Simulation summary

With r2SCAN on r2SCAN+rVV10 geometries, we obtain for intact adsorbed SiMe2Cl2 on bare RuAl(110) (coverage 1.00 per nm²) (remark: at best metastable, as a reacted form is lower) a work function with the adsorbate of 3.36 eV.
With TASK, we obtain for interstitial O near the interface of amorphous HfO2 on amorphous In3GaZn2O8 (1.0 Å into the amorphous HfO2 from interface 1, bonded to 1 In + 2 O at charge +2, bonded to 1 Hf + 1 In + 1 Zn at charge -2) (remark: one site in one model; the glass itself may hold the carrier; the same calculation in HSE06 missed its lab check) a transition level above valence band of amorphous In3GaZn2O8 (+1/0) of 0.22 eV and a transition level above valence band of amorphous In3GaZn2O8 (0/-2) of 0.49 eV.
Calculations on the reaction RhCp(CO)2* + H* → Rh(CO)2* + CpH* on Rh(211) with harmonic transition-state theory on r2SCAN+rVV10//rev-vdW-DF2 (remark: the same calculation in rev-vdW-DF2 missed its lab check on barriers; the saddle is only one stage's, and another may be higher; DFT didn't follow the whole path; the slab's lower magnetic state isn't used) yield a log10 of the backward rate constant in s⁻¹ (300 °C, per site at unit coverages) of 7.8.
Calculations on a substrate-free HfO$_{2}$ film with a thickness of 6 cation layers, cut parallel to the (001) plane of the polar Pca21 crystal (polar axis along c, under +1.5% biaxial strain, 1 OH⁻ adsorbed on the positive surface and 1 H⁺ on the negative surface per 27 Å² cell) with HSE06 on r2SCAN+rVV10 geometries (remark: not checked against measurements; sensitive to the arrangement of H; the k-mesh can miss a band edge) yield an ionisation energy (polarization's positive face) of 7.46 eV, an ionisation energy (polarization's negative face) of 7.10 eV, an electron affinity (polarization's positive face) of 2.44 eV, an electron affinity (polarization's negative face) of 2.08 eV and a calculated band gap (counting any surface states) of 5.03 eV.
With RPBE//rev-vdW-DF2, we obtain for the reaction Al(N(CH3)2)(Cp)* → Al(Cp)* + N(CH3)2* on Al/Ni-terminated NiAl(110) (remark: this method puts whole depositions too far uphill) a reaction energy (each species adsorbed separately) of 0.17 eV.
Calculations on the reaction SiCl3N(C(CH3)(NCH3))(CH3)* → SiCl2N(C(CH3)(NCH3))(CH3)* + Cl* on Si-terminated MnP-type RhSi(011) (axes b < a < c) with harmonic transition-state theory on RPBE//rev-vdW-DF2 (remark: a lower, chelated state may have been missed; the saddle is mainly another motion than the bond's breaking; the reactant is unbound in this method, so this means little) yield a log10 of the forward rate constant in s⁻¹ (200 °C) of 5.6, a log10 of the forward rate constant in s⁻¹ (300 °C) of 6.7 and a log10 of the forward rate constant in s⁻¹ (400 °C) of 7.6.
Calculations on the reaction O-H* + GaCl3 → O-GaCl2* + HCl (first ligand exchange) on hydroxylated wurtzite ZnO(0001), with 5.6 bridging OH per nm² (1.08 nm² cell) with r2SCAN+rVV10 (remark: this method missed its lab check on barriers; the polar slab has an unscreened field; the saddle may be that of another motion) yield an activation barrier (from an intermediate) of 1.99 eV, a transition-state energy (relative to the separated reactants) of -1.95 eV, a reverse barrier (from an intermediate) of 1.33 eV and an overall barrier (largest rise from any state to a later one, desorption included) of 2.50 eV.
With harmonic transition-state theory on rev-vdW-DF2, we obtain for the dissociation step *CH$_{2}$CC → *CH$_{2}$C + *C on the (0001) facet of Ru (remark: this method missed its lab check on barriers) a log10 of the forward rate constant in s⁻¹ (200 °C) of 2.3, a log10 of the forward rate constant in s⁻¹ (300 °C) of 4.1, a log10 of the forward rate constant in s⁻¹ (400 °C) of 5.4 and a log10 of the backward rate constant in s⁻¹ (300 °C, per site at unit coverages) of -0.6.
With LAK on r2SCAN geometries, we obtain for a Zn atom (bonded to 4 O; 3.67 Å from the defect) at interstitial H (charge -1; as H on metal; nearest metals Ga at 1.7 Å, Zn at 1.7 Å, Ga at 3.0 Å, In at 3.3 Å and Ga at 3.4 Å) in amorphous InGaZnO4 (remark: such values missed their lab check; a learned potential made the glass; the structure isn't a minimum in HSE06; usually not the lowest form at this charge) a quadrupole coupling C_Q of ⁶⁷Zn of 31.4 MHz.
Calculations on a Li–N defect pair ($\mathrm{Li_{i}}$–$\mathrm{N_{O}}$) in alpha-quartz silica (charge +1, C1 symmetry, local vibrational mode: the only one, in a phonon gap) with PBEsol at r2SCAN's lattice (remark: its lab check passed, but had no case like this) yield a harmonic wavenumber of 980 cm-1.
Calculations on an inhibitor layer of hexafluoroacetylacetone (enol) (bound by Hhfac → C5HO2F6* + ½ H2) on clean TiN(100) surface (1.78 nm² supercell) with RPBE//r2SCAN+rVV10 (remark: r2SCAN+rVV10 missed its lab check on layers' densities and losses; its electronic state is in doubt; the full layer is bonded otherwise than a lone molecule) yield a saturation coverage (until sites run out or further molecules gain over 2.0 eV less than the first) of 2.8 molecules per nm².
Calculations on the reaction Si-CH3 + H2S → Si-SH + CH4 of one molecule with one Si-CH3 bond in organosilicate glass (SiCOH) with two methyl groups to three Si (modelled as Si27C18O45H54) (at one 1.84 Å bond picked for a low transition state, with the attacked Si bonded to 3 O and 1 C, and the leaving C to 3 H and 1 Si at angles of 109°, 112° and 112° to the bond) with r2SCAN+rVV10 (remark: not checked against measurements; the glass is a bond-switching model) yield an energy of the molecule beside the bond before it reacts (relative to the free gas and the empty glass) of -0.26 eV.
Calculations on the cleavage of the Si–Cl bond in the SiH(SiH$_{3}$)$_{2}$–Cl cluster model of halogen-etched silicon by OH⁻ in aqueous solution (adduct-free direct pathway, 1 M etchant, 3 added explicit waters) with LC-ωPBE-D3(BJ)/SMD//B3LYP-D4 (remark: this method missed its lab check; no saddle was found, so a constrained structure stands in for it; in ωB97M-V/SMD it lies below a neighboring minimum, so is no barrier from that side) yield a Gibbs energy of the transition state relative to the separated reactants (Si-O forms, Si-Cl breaks and H transfer, 25 °C) of 38.3 kJ/mol.
With r²SCAN, we obtain for an interstitial Co atom in zinc-blende ZnSe a Bader charge of the Co atom (defect charge +2) of 0.78 e and a Bader charge of the Co atom (defect charge +1) of 0.53 e.
Calculations on Al-site Ge in corundum (alumina) (charge -2, spin 1/2, about C3 symmetry, nucleus: Al with 6 O at 1.86 to 1.97 Å, 3.21 Å from the atom with the most spin) with PBEsol on HSE06 geometries (remark: this charge is never the stable one) yield a quadrupole coupling eQVzz/h of ²⁷Al of 2.54 MHz and a net spin on the atom (in its Voronoi cell) of 0.001 electrons.
Calculations on SnO2 (P42/mnm) with Cl on 1.56% of the O sites (8.6×10²⁰ cm⁻³) (periodic array of neutral dopants, at the undoped r2SCAN lattice, site symmetry mm2, no spin-orbit coupling) with r²SCAN (remark: not checked against measurements; another form is close in energy, and other methods may prefer it) yield a Fermi level above the conduction band edge (undoped host with as many electrons in jellium) of 1.117 eV.